Computed values

| formula | space group | functional | result |
|---|---|---|---|
| RbCeZnSe3 | Cmcm, orthorhombic | r2SCAN+rVV10 | net spin moment 0.2 μ_B/atom |
| SrCaCrF7 | Pnma, orthorhombic | r2SCAN+U | DOS effective mass md* of the conduction band 18 m₀; CB effective density of states at room temperature 1.9e+21 cm^-3; spacing of the two lowest conduction bands in the spin channel of the CBM 0.00 eV; E_CBM(opposite spin) − E_CBM 0.86 eV; mdh* 25 m₀; effective valence band density of states (300 K) 3.1e+21 cm^-3 |